gas-phase dissociation NbCl5(SMe2) → NbCl5 + Me2S
functional: B2GP-PLYP-D3(BJ)//ωB97X-D3(BJ)
remark: not checked against measurements
0 K bond dissociation energy: 0.99 eV

gas-phase dissociation LaPhCl2 → LaPhCl + Cl
functional: PBE0-D3(BJ)//ωB97X-D3(BJ)
remark: not checked against measurements
0 K bond dissociation energy: 5.28 eV

gas-phase dissociation ScEt2(NH2) → ScEt2 + NH2
functional: PBE0-D3(BJ)//ωB97X-D3(BJ)
remark: not checked against measurements
0 K bond dissociation energy: 4.30 eV

gas-phase bond fission Si₂Br₆ → 2 SiBr₃, parent molecule: hexabromodisilane
functional: CCSD(T)//ωB97X-D3(BJ)
remark: not checked against measurements
0 K bond dissociation energy: 3.21 eV

gas-phase dissociation SeCl(NHtBu) → SeCl + NHtBu
functional: B2GP-PLYP-D3(BJ)//ωB97X-D3(BJ)
remark: not checked against measurements
0 K bond dissociation energy: 2.56 eV

the gas-phase dissociation MoCp(OMe) → MoCp + OCH3
functional: CCSD(T)//ωB97X-D3(BJ)
remark: not checked against measurements
0 K bond dissociation energy: 5.09 eV

vapor-phase YCl₂(NiPr₂) splitting into neutral YCl₂ and NiPr₂ fragments
functional: ωB97M-V//ωB97X-D3(BJ)
remark: not checked against measurements
0 K bond dissociation energy: 3.97 eV

gas-phase dissociation Zn(dmp)2 → Zn(dmp) + dmp, dmp: 3-dimethylaminopropyl
functional: PBE0-D3(BJ)//ωB97X-D3(BJ)
remark: not checked against measurements
0 K bond dissociation energy: 3.18 eV

unimolecular decomposition of MoFCl₅(g) to MoCl₅(g) and F(g)
functional: CCSD(T)//ωB97X-D3(BJ)
remark: not checked against measurements; some of this molecule's thresholds have a large triples correction
0 K bond dissociation energy: 2.80 eV

gas-phase dissociation W(CO)5(PMe3) → W(CO)5 + PMe3
functional: B2GP-PLYP-D3(BJ)//ωB97X-D3(BJ)
remark: not checked against measurements
0 K bond dissociation energy: 2.56 eV

gas-phase dissociation S(OiPr)2 → S(OiPr) + OiPr
functional: r²SCAN-D4//ωB97X-D3(BJ)
remark: not checked against measurements
0 K bond dissociation energy: 2.56 eV

gas-phase dissociation SbCl3(SMe2) → SbCl2(SMe2) + Cl
functional: CCSD(T)//ωB97X-D3(BJ)
remark: not checked against measurements
0 K bond dissociation energy: 3.42 eV

gas-phase dissociation RhCp(N2) → Rh(N2) + Cp
functional: CCSD(T)//ωB97X-D3(BJ)
remark: not checked against measurements; some of this molecule's thresholds have a large triples correction; a ground state's spin is unsure
0 K bond dissociation energy: 3.34 eV

the gas-phase dissociation CrCp(NH2) → Cr(NH2) + Cp
functional: r²SCAN-D4//ωB97X-D3(BJ)
remark: not checked against measurements
0 K bond dissociation energy: 3.37 eV

vapor-phase Co(CO)(NO)(N₂) splitting into neutral Co(NO)(N₂) and CO fragments
functional: CCSD(T)//ωB97X-D3(BJ)
remark: not checked against measurements; some of this molecule's thresholds have a large triples correction
0 K bond dissociation energy: 1.68 eV

gas-phase dissociation SbH2(NEt2) → SbH2 + NEt2
functional: CCSD(T)//ωB97X-D3(BJ)
remark: not checked against measurements
0 K bond dissociation energy: 2.03 eV